## Co at the Σ9 (221)[1-10] symmetric tilt grain boundary in fcc Rh, substituting for Rh, 4.62 solute atoms per nm²
r²SCAN + Landauer transport results
remark: this method missed its lab check on pure metals' clean boundaries; the functionals differ widely on the added resistance; what a magnetic solute adds depends strongly on the functional; may not be converged
segregation-induced change in GB specific resistance: 0.067 fΩ m²
AR: 0.472 fΩ m²
mean electron reflectivity: 51.6 %
G/A (Landauer): 1.093 ×10¹⁵ S/m²